According to vdW-DF-cx, a (11-20) slab of InGa2As3 [P3m1, No. 156] (4.2 Å thick) (remark: doubtful: it includes the strain energy of another functional's geometry) has a surface formation energy of 0.56 J m-2.
At the PBE level, a (010) slab of Ba2LaNbO6 [C2/m, No. 12] (12.3 Å thick) shows an electron affinity χ of 2.46 eV.